First-principles data

At the HSE06 level, As on Si's site next to Zn on Si's site in diamond cubic Si (space group Fd-3m) (charge 0, spin 1/2, about Cs symmetry, nucleus: Zn with 3 Si at 2.34 to 2.42 Å and 1 As at 2.45 Å, part of the defect, 2.41 Å from the atom with the most spin) (remark: the isotropic part lacks core polarization) shows a ⁶⁷Zn HFC tensor eigenvalue of least magnitude of 0.51 MHz, a principal component of A(⁶⁷Zn) with the second-largest absolute value of -30.2 MHz and a ⁶⁷Zn principal hyperfine coupling constant (largest in magnitude) of -33.3 MHz.
According to HSE06, the La-H pair (La_Hf–Hᵢ) in baddeleyite-type HfO₂ (net spin 1 μB at charge +1 and 0 μB at charge 0, in a metastable form at charge 0) (remark: such barriers missed their lab check, and real ones can be far lower) has a height of the crossing point above the initial-state minimum in the configuration coordinate diagram, electron capture at q = +1 of 1.57 eV.